According to HSE06, an As_S center (next to 2 Mo and 1 W) in orthorhombic ordered W0.25Mo0.75SSe in Imm2 (6.25% As doping) has a calculated widest band gap in the vicinity of the Fermi level of 1.137 eV and a calculated E_gap (HOMO-LUMO) of 0.000 eV.

According to r²SCAN, the (100) surface of TaRuRhGa in I-4m2 (4.1 Å film) has a work function of 4.5 eV.

According to r2SCAN+SOC, a Na_Ca center in hexagonal CaHf3N4 in P6_3/mmc (1 out of 6) has a DOS within ~0.4 eV of EF of 0.217 states/eV per atom.

According to HSE06, the (100) facet of tetragonal MnPd2Ga in I4/mmm (t_film = 7.9 Å) has a DOS within ~0.2 eV of EF of 0.321 states/eV per atom and a largest local magnetic moment (spin contribution) of 4.641 μB.